First-principles data

MnSiO3 in Pbcn by r2SCAN+U -> single-axis rms displacement u_rms (Mn, 0 K) 0.046 Å, single-axis rms displacement u_rms (Si, 0 K) 0.042 Å, single-axis rms displacement u_rms (O, 0 K) 0.059 Å
LiYSeS in R3m by r²SCAN -> single-axis rms displacement u_rms (Li, 0 K) 0.119 Å, single-axis rms displacement u_rms (Y, 0 K) 0.041 Å, single-axis rms displacement u_rms (Se, 0 K) 0.043 Å, single-axis rms displacement u_rms (S, 0 K) 0.053 Å
CaBi2 in Cmcm by r2SCAN+rVV10 -> single-axis rms displacement u_rms (Ca, 0 K) 0.058 Å, single-axis rms displacement u_rms (Bi, 0 K) 0.038 Å
MgMnTeO6 in P-31c by r2SCAN+U -> single-axis rms displacement u_rms (Mg, 0 K) 0.054 Å, single-axis rms displacement u_rms (Mn, 0 K) 0.034 Å, single-axis rms displacement u_rms (Te, 0 K) 0.028 Å, single-axis rms displacement u_rms (O, 0 K) 0.051 Å